Simulation summary

* Mn3PtC (P4/mmm): r²SCAN (remark: the magnetic order is undecided) magnetization M 0.0 μB/atom
* Rb2MgSi4 (F-43m): HSE theoretical minimum vertical gap between the valence and conduction bands 2.12 eV
* Cs2F4Pd (P4/mmm): r²SCAN+rVV10 E_form -2.4 eV per atom
* Ce2O6U (Immm): r²SCAN+U cell volume per atom 14 Å³/atom
* FMnO3Sr2 (P4/nmm): r²SCAN+U E_form -3.0 eV per atom
* CrF6LiMn (P-31c): r²SCAN+U density 3.76 g/cc [experiment: CrF6LiMn (trigonal, P321): density 3.698 g/cm³ (X-ray density)]
* CuH4O4Pb (Pc): r²SCAN+rVV10 density 5.48 g/cc, signed distance to the hull of all other phases (positive above) 41 meV atom⁻¹, atomization energy per atom 3.81 eV per atom
* B4CaCo2Fe2 (P-4), no spin: r²SCAN bulk modulus K 218 GPa
* CdCe2N2Te2 (P42/nmc): r²SCAN+rVV10 density 6.91 g/cc, signed distance to the hull of all other phases (positive above) 39 meV atom⁻¹, atomization energy per atom 4.93 eV per atom
* Os2Ta (Fd-3m): GGA-PBE cell volume per atom 16 Å³/atom
* AlPt4Si (P4/nmm): the RPA on formation and cohesion (on PBEsol's orbitals) formation energy from exact exchange plus RPA correlation (EXX+RPA) -0.74 eV per atom
* NaO3V (C2/c): r²SCAN density 3.47 g/cc, atomization energy per atom 5.20 eV per atom [experiment: NaO3V (β, metamunirite, Pnma): density 2.92 g/cm³ (calculated from unit cell, X-ray)]